monoclinic hafnium dioxide (space group P2₁/c, No. 14), Ni interstitial, charge +1, spin 1/2, about Ci symmetry, nucleus: O with 1 Ni at 1.98 Å and 3 Hf at 2.09 to 2.17 Å, 1.98 Å from the atom with the most spin, mean of 2 alike by HSE → isotropic hyperfine interaction with the oxygen-17 nucleus -25.9 MHz, axial component of the ¹⁷O hyperfine tensor, (A∥ − A_iso)/2 -6.73 MHz, nuclear quadrupole coupling constant of ¹⁷O -1.84 MHz, η_EFG 0.72, site spin magnetisation (Voronoi-cell integration) 0.031 electrons, s-projected spin magnetization within the atom's PAW sphere 0.003 electrons
InGaZnO₄ (indium gallium zinc oxide) (space group P2/m, No. 10), Re on the Ga site, Ga and Zn ordered in rows, charge +3, spin 1/2, about Cs symmetry, nucleus: O with 1 Re at 1.87 Å and 3 In at 2.34 to 2.38 Å, 1.87 Å from the atom with the most spin by r2SCAN on HSE06 geometries (remark: in a test radical the isotropic part was over 25% off the all-electron value) → isotropic hyperfine interaction with the oxygen-17 nucleus -10.8 MHz, axial component of the ¹⁷O hyperfine tensor, (A∥ − A_iso)/2 -14.6 MHz
rutile (titania), Cu on the Ti site, charge +2, spin 5/2, about C1 symmetry, nucleus: O with 2 Ti at 1.90 Å and 1 Cu at 1.95 Å, 1.95 Å from the atom with the most spin by HSE (remark: a lower, rearranged state exists) → isotropic hyperfine interaction with the oxygen-17 nucleus -10.8 MHz, axial component of the ¹⁷O hyperfine tensor, (A∥ − A_iso)/2 -4.85 MHz, nuclear quadrupole coupling constant of ¹⁷O -3.89 MHz, η_EFG 0.71, site spin magnetisation (Voronoi-cell integration) 0.144 electrons, s-projected spin magnetization within the atom's PAW sphere 0.007 electrons
quartz (silicon dioxide) (space group P3₂21, No. 154), C on the Si site next to Al on the Si site, charge 0, spin 1/2, about C1 symmetry, nucleus: O with 2 Si at 1.61 to 1.62 Å, 2.53 Å from the atom with the most spin by DD-PBE0 on HSE06 geometries → isotropic hyperfine interaction with the oxygen-17 nucleus -15.2 MHz, axial component of the ¹⁷O hyperfine tensor, (A∥ − A_iso)/2 -6.04 MHz, nuclear quadrupole coupling constant of ¹⁷O -5.20 MHz, site spin magnetisation (Voronoi-cell integration) 0.030 electrons
monoclinic zirconium oxide (space group P2₁/c, No. 14), Cu on the Zr site, charge +2, spin 3/2, about C1 symmetry, nucleus: O with 3 Zr at 2.08 to 2.18 Å and 1 O at 2.28 Å, 4.97 Å from the atom with the most spin by PBEsol on HSE06 geometries (remark: a lower, rearranged state exists; the ground state is unsure) → isotropic hyperfine interaction with the oxygen-17 nucleus -11.3 MHz, axial component of the ¹⁷O hyperfine tensor, (A∥ − A_iso)/2 -14.6 MHz, nuclear quadrupole coupling constant of ¹⁷O -4.01 MHz, site spin magnetisation (Voronoi-cell integration) 0.282 electrons
α-aluminium oxide, Ga on the Al site, charge -1, spin 1/2, about C3 symmetry, nucleus: O with 4 Al at 1.86 to 1.99 Å, 3.2 Å from the atom with the most spin, mean of 3 alike by PBEsol on HSE06 geometries (remark: this charge is never the stable one) → isotropic hyperfine interaction with the oxygen-17 nucleus -10.9 MHz, axial component of the ¹⁷O hyperfine tensor, (A∥ − A_iso)/2 -0.47 MHz, nuclear quadrupole coupling constant of ¹⁷O 2.12 MHz, site spin magnetisation (Voronoi-cell integration) 0.007 electrons
diamond cubic Si (space group Fd-3m), Pt on Si's site next to interstitial O, charge -1, spin 1/2, about Cs symmetry, nucleus: O with 2 Si at 1.61 to 1.63 Å, part of the defect, 3.02 Å from the atom with the most spin by HSE (remark: sensitive to the k-mesh) → isotropic hyperfine interaction with the oxygen-17 nucleus 1.44 MHz, axial component of the ¹⁷O hyperfine tensor, (A∥ − A_iso)/2 -0.07 MHz, nuclear quadrupole coupling constant of ¹⁷O -5.33 MHz, η_EFG 0.19, site spin magnetisation (Voronoi-cell integration) 0.004 electrons
ordered Hf₀.₅Zr₀.₅O₂ (space group Pc, No. 7), Cu on the Hf site, polar orthorhombic phase, Hf and Zr in alternate (001) planes, charge 0, spin 3/2, about C1 symmetry, nucleus: O with 1 Cu at 2.05 Å, 2 Zr at 2.13 to 2.33 Å and 1 Hf at 2.24 Å, 2.05 Å from the atom with the most spin by HSE (remark: a lower, rearranged state exists) → isotropic hyperfine interaction with the oxygen-17 nucleus -16.2 MHz, axial component of the ¹⁷O hyperfine tensor, (A∥ − A_iso)/2 -8.16 MHz, nuclear quadrupole coupling constant of ¹⁷O -3.17 MHz, η_EFG 0.37, site spin magnetisation (Voronoi-cell integration) 0.139 electrons, s-projected spin magnetization within the atom's PAW sphere 0.007 electrons
hexagonal La2O3 (space group P-3m1), vacancy of O, charge -2, spin 1, on the O site with 4 La at a mean 2.39 Å, about C3v symmetry, nucleus: O with 4 La at 2.31 to 2.44 Å, 2.42 Å from the atom with the most spin, mean of 3 alike by DD-PBE0 on HSE06 geometries → isotropic hyperfine interaction with the oxygen-17 nucleus -1.47 MHz, axial component of the ¹⁷O hyperfine tensor, (A∥ − A_iso)/2 -1.74 MHz, nuclear quadrupole coupling constant of ¹⁷O 1.21 MHz, site spin magnetisation (Voronoi-cell integration) 0.133 electrons
rutile stannic oxide, N on the O site, charge +2, spin 1/2, about C1 symmetry, nucleus: O with 1 N at 1.40 Å and 3 Sn at 2.20 to 2.44 Å, 1.4 Å from the atom with the most spin by PBEsol on HSE06 geometries (remark: this charge is never the stable one) → isotropic hyperfine interaction with the oxygen-17 nucleus -5.13 MHz, axial component of the ¹⁷O hyperfine tensor, (A∥ − A_iso)/2 -20.4 MHz, nuclear quadrupole coupling constant of ¹⁷O -12.0 MHz, site spin magnetisation (Voronoi-cell integration) 0.118 electrons
rutile GeO2 (space group P42/mnm), Cu on Ge's site, charge -1, spin 1, about D2h symmetry, nucleus: O with 3 Ge at 1.87 to 1.91 Å, 4.43 Å from the atom with the most spin, mean of 8 alike by HSE → isotropic hyperfine interaction with the oxygen-17 nucleus -0.83 MHz, axial component of the ¹⁷O hyperfine tensor, (A∥ − A_iso)/2 -0.65 MHz, nuclear quadrupole coupling constant of ¹⁷O 8.14 MHz, η_EFG 0.12, site spin magnetisation (Voronoi-cell integration) 0.006 electrons, N_p↑ − N_p↓ in the atom's PAW sphere 0.005 electrons
antiferrodistortive strontium titanium oxide, Al on the Ti site, charge +1, spin 1, about C1 symmetry, nucleus: O with 1 Al at 1.89 Å, 1 Ti at 1.95 Å and 3 Sr at 2.77 to 2.82 Å, 2.61 Å from the atom with the most spin by r2SCAN on HSE06 geometries (remark: some of the distortion may be the host's own; in a test radical the isotropic part was over 25% off the all-electron value) → isotropic hyperfine interaction with the oxygen-17 nucleus -13.4 MHz, axial component of the ¹⁷O hyperfine tensor, (A∥ − A_iso)/2 6.89 MHz